{"compound": "an O vacancy with added N near the interface of amorphous Al2O3 on bixbyite In2O3(001)", "system": "4.7 Å into the bixbyite In2O3 from interface 1", "method": "HSE", "remark": "one site in one model; a metastable level; the defect moves or rebonds away from this site; includes a wider rearrangement of the stack; this method missed its lab check", "ε(+4/+3) − E_VBM of bixbyite In₂O₃ [eV]": 1.67}